Simulation summary

Crystal, Symmetry, Functional, Result, experiment
Y6Sb5Te, C2/m, r2SCAN+rVV10, density 5.96 g/cm³; energy above competing phases -4 meV/atom; cohesive energy 5.01 eV/atom; states at Fermi level 0.19 per eV per atom, -
Sr3HgO, Pm-3m, r2SCAN+rVV10, density 5.90 g/cm³; energy above competing phases 47 meV/atom; cohesive energy 3.30 eV/atom; states at Fermi level 0.61 per eV per atom, -
Nb7VSi8O32, Cm, DFT-r2SCAN, density 4.73 g/cm³; energy above competing phases 103 meV/atom; cohesive energy 6.51 eV/atom, -
γ-Sr2GeSe4, -, DFT-r2SCAN, density 4.54 g/cm³; energy above competing phases -16 meV/atom; cohesive energy 4.02 eV/atom, "density = 4.66 g/cm³ (orthorhombic, calculated from lattice parameters)"
Ge4Te3S, P2/c, r2SCAN+rVV10, density 5.70 g/cm³; cohesive energy 3.40 eV/atom, -
Ho3ScO6, R-3, DFT-r2SCAN, density 7.63 g/cm³; energy above competing phases -7 meV/atom, -
Ag16Sn7TaTe8S16, P1, r2SCAN+rVV10, density 5.67 g/cm³; energy above competing phases 97 meV/atom; cohesive energy 3.43 eV/atom; states at Fermi level 0.00 per eV per atom, -
CsYCdTe3, Cmcm, DFT-r2SCAN, density 5.17 g/cm³; energy above competing phases -17 meV/atom; cohesive energy 3.43 eV/atom, -
CaAg6Ga2, P4/mmm, DFT-r2SCAN, density 8.05 g/cm³; energy above competing phases 33 meV/atom; cohesive energy 2.94 eV/atom; states at Fermi level 0.33 per eV per atom, -
Ag2MgSiSe2S2, C2, DFT-r2SCAN, density 4.36 g/cm³; energy above competing phases 66 meV/atom; cohesive energy 3.57 eV/atom, -
WNi3, Pmmn, DFT-PBEsol, density 13.01 g/cm³; energy above competing phases -17 meV/atom; states at Fermi level 0.68 per eV per atom, -
VTeS, R3m, r2SCAN+rVV10, density 5.48 g/cm³; energy above competing phases 191 meV/atom; cohesive energy 4.22 eV/atom; states at Fermi level 0.22 per eV per atom, -
Gd2Hf2O7, Fd-3m, r2SCAN+rVV10, density 8.98 g/cm³; energy above competing phases -1 meV/atom; cohesive energy 7.67 eV/atom, -
Ti2NbMo2, R-3m, DFT-r2SCAN, density 7.68 g/cm³; energy above competing phases -1 meV/atom; cohesive energy 5.50 eV/atom; states at Fermi level 1.05 per eV per atom, -
ScZr3O, Pm-3m, DFT-r2SCAN, density 5.90 g/cm³; energy above competing phases 147 meV/atom; cohesive energy 5.94 eV/atom; states at Fermi level 1.02 per eV per atom, -
Pr3Cu2Al3, Cmcm, DFT-r2SCAN, density 5.81 g/cm³; energy above competing phases 33 meV/atom; states at Fermi level 0.67 per eV per atom, -
VAs (vanadium arsenide), Cmcm, DFT-r2SCAN, density 6.39 g/cm³; energy above competing phases -88 meV/atom; cohesive energy 4.43 eV/atom; states at Fermi level 0.29 per eV per atom, VAs (Pnma): density = 6.28 g/cm³
Y7Bi4, C2/m, r2SCAN+rVV10, density 7.29 g/cm³; energy above competing phases 38 meV/atom; cohesive energy 4.51 eV/atom; states at Fermi level 0.66 per eV per atom, -
TbAl2Si2, P-3m1, DFT-r2SCAN, density 4.46 g/cm³; energy above competing phases -9 meV/atom; states at Fermi level 0.31 per eV per atom, -
Mg2CdZnS4, Pmn21, DFT-r2SCAN, density 3.27 g/cm³; energy above competing phases 18 meV/atom; cohesive energy 3.49 eV/atom, -
FeNbSe3, P-31c, r2SCAN+rVV10, density 6.33 g/cm³; energy above competing phases 114 meV/atom; cohesive energy 4.61 eV/atom; states at Fermi level 0.49 per eV per atom, -
tetragonal silver indium diselenide, -, r2SCAN+rVV10, density 5.73 g/cm³; cohesive energy 3.30 eV/atom, "density = 5.81 g/cm³ (chalcopyrite, X-ray), cohesive energy = 3.122 eV per atom (heat of atomization)"
ZrNiAl-type LaPdSn, -, DFT-r2SCAN, density 8.38 g/cm³; energy above competing phases -46 meV/atom; cohesive energy 4.75 eV/atom; states at Fermi level 0.24 per eV per atom, -
Pd5HgAs, P4/mmm, DFT-r2SCAN, density 11.75 g/cm³; energy above competing phases -36 meV/atom; cohesive energy 3.74 eV/atom; states at Fermi level 0.35 per eV per atom, -
Sr2VN3, C2/c, DFT-r2SCAN, density 4.62 g/cm³; energy above competing phases -206 meV/atom; cohesive energy 5.13 eV/atom, -
AgZn18W17N36, P-6m2, DFT-r2SCAN, density 11.41 g/cm³; energy above competing phases 129 meV/atom; cohesive energy 5.00 eV/atom, -
HfZnAl, Imma, DFT-PBEsol, density 9.21 g/cm³; energy above competing phases -9 meV/atom; states at Fermi level 0.68 per eV per atom, -
ScZnIn2, P4/mmm, r2SCAN+rVV10, density 7.07 g/cm³; energy above competing phases -2 meV/atom; cohesive energy 3.20 eV/atom; states at Fermi level 0.30 per eV per atom, -
CaEuIn, Pnma, DFT-r2SCAN, density 5.13 g/cm³; cohesive energy 2.68 eV/atom; states at Fermi level 0.554 per eV per atom, -
Fe3Rh3Si2, Pmmm, DFT-r2SCAN, density 8.77 g/cm³; energy above competing phases 119 meV/atom; cohesive energy 5.38 eV/atom; states at Fermi level 0.42 per eV per atom, -
Cs5GeAs3, Pnma, DFT-r2SCAN, density 4.43 g/cm³; energy above competing phases -51 meV/atom; cohesive energy 2.33 eV/atom, -
CaB2C6, P6/mmm, DFT-HSE06, density 2.15 g/cm³; energy above competing phases 42 meV/atom, -